DFT results

With GGA-PBEsol, we obtain for Bi2In6SbSe3 [C2/m, #12] (remark: doubtful: the cell and its end members may not have kept one structure) an energy of mixing from In2SbSe and In2BiSe in the P4/mmm structure of -0.011 meV/atom.